Computed values

* zinc-blende indium arsenide, B_{i} center, charge +1: r2SCAN (remark: the host's gap nearly or wholly closes in this functional) stretching force constant between B and As (the nearest As) 24.3 eV/Å², stretching force constant between B and In (the nearest In) 9.5 eV/Å², stretching force constant between B and In (the 2nd to 4th nearest In) 0.3 eV/Å²